First-principles data

ZnGe2Cl6 [C2/c] by r2SCAN+rVV10 => 3d orbital population per Zn atom (occupied states) 10, occupied Zn 3d band centre relative to the VBM -6.13 eV, 4s orbital population per Ge atom (occupied states) 1.9, occupied Ge 4s band centre relative to the VBM -5.57 eV, 4p orbital population per Ge atom (occupied states) 1.6, 3p orbital population per Cl atom (occupied states) 5.4